Simulation summary

| crystal | symmetry | functional | energy of formation [eV/atom] |
|---|---|---|---|
| In2Al3P4Sb | R3m | PET-MAD-S 1.6 (machine-learned potential) | -0.4 |
| TaNb2Mo2Si10 | Fmmm | GGA-PBEsol | -0.6 |